Ni(CH₂CHCH₂) on Ni(111) / rev-vdW-DF2 / shortest nickel-nickel bond from adsorbate to surface: 2.32 Å / longest Ni-C bond length in the adsorbate: 2.02 Å / r(C–H) within the adsorbate: 1.09 Å / C–C bond length in the adsorbate: 1.41 Å
Ni(iPr-amd) adsorbed on Al/Ni-terminated NiAl(110), iPr-amd: N,N'-diisopropylacetamidinate / rev-vdW-DF2 / shortest nickel-nickel bond from adsorbate to surface: 2.26 Å / shortest adsorbate-to-substrate Ni–Al bond distance: 2.38 Å / shortest adsorbate-to-substrate N–Al bond distance: 1.95 Å / longest C–C bond in the adsorbed species: 1.53 Å / r(Ni–N) within the adsorbate: 1.88 Å / longest C-N bond length in the adsorbate: 1.49 Å
Ni(CO)4 adsorbed on bare NiSi(010), in the setting Pnma, whose b is the shortest axis, coverage 0.89 per nm², intact / r2SCAN+rVV10 (remark: partly dissociated, with a bond stretched by over 18%; the thin slab distorts; the surface is metastable, as it has a lower form; at best metastable, as a reacted form is lower in r2SCAN+rVV10) / shortest bond from adsorbate Ni to surface Ni: 2.44 Å / shortest Ni(adsorbate)-Si(surface) bond length: 2.43 Å / shortest C(adsorbate)-Si(surface) bond length: 1.98 Å / shortest C(adsorbate)-Ni(surface) bond length: 1.82 Å / largest Ni-C bond length change upon adsorption: 0.334 Å / largest C-O bond length change upon adsorption: 0.031 Å